Calculated properties

Crystal, Method, Energy relative to the initial configuration [eV]
"Si: silicon with 1 F and 1 Sn added, and 3 Si removed, in charge state −1, structure 31ca30", PBEsol, -0.77